1. Cd8Zn23PtTe32 in P-42m: r2SCAN+rVV10 volume 29.6 Å^3/atom
2. AsSeO4F3 in P212121, #19: HSE06+D3 theoretical bandgap energy 4.86 eV
3. Ga3SiCN3 in Pmn21, #31: HSE06 theoretical bandgap energy 3.51 eV
4. Ba3SiS5 in Pnma, #62: DD-r2SCANH with spin-orbit coupling bandgap difference (lowest direct − fundamental, DD-r2SCANH) 0.00 eV
5. (110)-oriented Hf24MnSi15 surface in Imm2, #44: PBEsol surface formation energy 2.28 J m⁻²
6. (011)-oriented ZrMoMn surface in Imma, #74: r2SCAN work function 3.21 eV
7. Ir3Se8 in R-3, #148: r2SCAN ΔHf -0.35 eV/atom
8. Y2CS in R-3m, #166: r2SCAN ΔHf -1.54 eV/atom
9. MoPd7 in C2/m: r2SCAN volume 14.8 Å^3/atom
10. (100)-oriented ordered MgTe0.25Se0.5S0.25 surface in P-4m2, #115, atoms: as cut: r2SCAN+rVV10 ionization potential (semilocal DFT) 4.83 eV, χ (semilocal DFT) 2.34 eV
11. BiAl(BO3)2 in R-3, #148: HSE06 theoretical bandgap energy 5.60 eV
12. CrTa11N12 in R32, #155: PBEsol (remark: the magnetic order is undecided) site magnetic moment (max.) 0.14 Bohr magnetons, μ_0M_s 0.01 T, modulus of the electron spin polarization P(EF) 21 %, FM stabilisation energy against the most favourable competing order 0.0 meV per magnetic atom